crystal, system, method, remark, net Si loading per cycle at T = 100 °C [atoms/nm²], net Ti loading per cycle at T = 100 °C [atoms/nm²], net Si loading per cycle at T = 200 °C [atoms/nm²], net Ti loading per cycle at T = 200 °C [atoms/nm²]
"thermal ALD of TiSi2 on Si-terminated C49-TiSi2(021) (axes a < c < b) from Ti(N(CH3)2)2Cl2, then Si3H8", "doses: 10 Pa for 2 s then 100 Pa for 10 s, with 5 s purges", a mean-field microkinetic model on rev-vdW-DF2 (worse than guessing on published processes), "this model missed its lab check; growth from the precursor alone may be false; the model has no sink for the precursor's carbon, so any that stays limits growth; some by-products' volatility is assumed; no growth of TiSi2, with solid Si3N4 favoured; that may be false, as this functional puts deposition too far uphill", 0.00, 0.00, 0.00, 0.00